Computed values

Q: What does RPBE give for a slab cut parallel to the (0001) plane of ordered In0.25Al0.75 (about 8 Å thick)?
A: The theoretical Eg is 0.00 eV.